formula  symmetry  system  theory  result
ordered Ga0.5Al0.5P  P-4m2, #115  at 3 GPa  r2SCAN  volume change -3.096 %
LuAsSe2Te2  P-6m2  -  PBE  average DOS within approximately ±0.2 eV of the Fermi level 0.735 states/eV per atom
Zn3SeTe2  P3m1  -  PET-OMat-S (machine-learned potential)  lowest zone-center optical phonon frequency (negative if imaginary) 34.79 1/cm
CdHgS2  P-4m2  -  Stillinger-Weber (force field)  volume 25.0 Å^3/atom
V2Cs4S5  Cm, #8  -  PBEsol  magnetic moment 0.36 μB per atom
NiMn2SnO6  R3  -1.5% biaxial strain in the (0001) plane  PBE  highest spin moment of any atom 3.810 μB; strain energy per atom 4.512 meV atom⁻¹; average in-plane stress (tensile positive) -4.181 GPa
NiSc6Te2  P-62m, #189  -  PBEsol  volume 20.9 Å^3/atom
AlTlPAs  P3m1, #156  -  RPBE  bulk elastic modulus 51 GPa